DFT results

N dangling bond (backed by two Ga and one Al) with O in place of the N near the interface of SiO2 on the polar faces of Al0.25Ga0.75N, distance from interface 2 1.1 Å, within Al0.25Ga0.75N, (000-1) N-face in contact with SiO2 / HISS (remark: one site in one model; shallow levels aren't counted) / stable charge across the gap of Al0.25Ga0.75N: 0.00 e